When La4 O5 S1 (P-3m1) (temperature: 300) is calculated with PBEsol, the PBEsol-BTE ratio of four-phonon to total scattering for heat-transporting modes at T = 300 K is 17 % and the MFP above which phonons contribute half of κ<sub>L</sub> at 300 K from the Boltzmann transport equation with PBEsol is 12.0 nm.
When the actinium cobalt aluminum oxide Ac<sub>2</sub>CoAlO<sub>6</sub> (Fm-3m) (temperature: 300) is calculated with PBEsol, the PBEsol-BTE ratio of four-phonon to total scattering for heat-transporting modes at T = 300 K is 6 % and the MFP above which phonons contribute half of κ<sub>L</sub> at 300 K from the Boltzmann transport equation with PBEsol is 17.5 nm.